Within DFT-HSE06, CaAl<sub>2</sub>Se<sub>4</sub> (space group I422) is found to have a volume per atom of 25.3 Å^3/atom.

Within DFT-HSE06, the (001) face of BaTiS<sub>4</sub> (space group C2/c) (11.1 Å thick layer) is found to have a mean nearest-neighbour distance of 2.308 Å, a film thickness measured between the outermost atomic centers of 10.33 Å and a minimum nearest-neighbour distance of 2.064 Å.

ordered Cd<sub>0.4</sub>Zn<sub>0.6</sub>S<sub>0.4</sub>Te<sub>0.6</sub> (space group R3m) was studied in Stillinger-Weber (force field), where its lowest zone-center optical phonon frequency (negative if imaginary) equals 36.53 cm^-1.

Within DFT-r2SCAN, a neutral lanthanum-on-barium antisite defect in Ba<sub>2</sub>LaCo<sub>2</sub>TaO<sub>8</sub> (space group P4/mmm) (supercell size: 28 atoms) (remark: doubtful) is found to have a DOS near E<sub>F</sub> (about ±0.4 eV) of 0.193 states/eV per atom, a spin polarization around the Fermi energy of -61.03 % and a net μ<sub>spin</sub> per cell of 10.1 μ_B.

Fr<sub>3</sub>KBrCl<sub>3</sub> (space group Amm2) was studied in DFT-r2SCAN, where its incompressibility equals 14 GPa.

Lead substituting for gallium (2-fold site) in SrNi<sub>2</sub>Ga<sub>9</sub> (space group P6/mmm) (1 in every 18 substituted) was studied in MS-B86bl, where its DOS near E<sub>F</sub> (about ±0.4 eV) equals 0.367 states/eV per atom.

A neutral magnesium vacancy in MgWPt<sub>2</sub> (space group P4/mmm) (32-atom supercell, elemental reference states) was studied in r²SCAN+D3(BJ)+SOC, where its defect formation enthalpy ΔH<sub>f</sub> equals 1.95 eV.

Within DFT-HSE06, a neutral Sn-on-Al antisite in SnAl2O4 (space group Ama2) (42-atom cell) is found to have a computed maximum bandgap in the neighbourhood of the Fermi energy of 1.633 eV, a computed energy of the lowest unoccupied state relative to the highest occupied state of 1.633 eV, a net μ<sub>spin</sub> per cell of 1 μ_B and a maximum site-projected spin moment of 0.172 μ_B.

MgCu<sub>2</sub>SiSe<sub>3</sub>Te (space group Cm) was studied in PET-OMat-S (machine-learned potential) (remark: without LO-TO splitting), where its top zone-centre optical mode equals 380 cm^-1.

Within WC, the (100) face of InGa<sub>2</sub>P<sub>3</sub> (space group C2) (5.9 Å thick layer) is found to have an electron affinity of 4.64 eV.

The (311) face of Cu3Au-type TaIr<sub>3</sub> (4.7 Å thick layer) was studied in DFT-HSE06, where its work function φ equals 4.88 eV.

Silver substituting for iron in R-phase BiFeO<sub>3</sub> (1 in every 8 substituted) was studied in DFT-r2SCAN, where its net μ<sub>spin</sub> per cell equals 3 μ_B and its maximum site-projected spin moment equals 3.884 μ_B.

Within rVV10, Cu<sub>2</sub>SnCl<sub>6</sub> (space group R3) is found to have a formation energy per atom of -0.89 eV per atom.

AuSi<sub>7</sub>C<sub>8</sub> (space group Cm) (large pair separation) was studied in DFT-HSE06 (remark: doubtful: it includes the strain energy of another functional's geometry), where its defect–defect interaction energy (negative if attractive) equals -1.492 eV.

Within DFT-HSE06, the (100) face of Sb<sub>5</sub>Se<sub>5</sub>S<sub>2</sub> (space group C2/m) (19.7 Å thick layer) is found to have a work function φ of 4.39 eV.

Within mBEEF, PbTi<sub>2</sub>O<sub>5</sub> (space group Pmmn) (remark: doubtful: it includes the strain energy of another functional's geometry) is found to have a formation energy per atom of -2.83 eV per atom.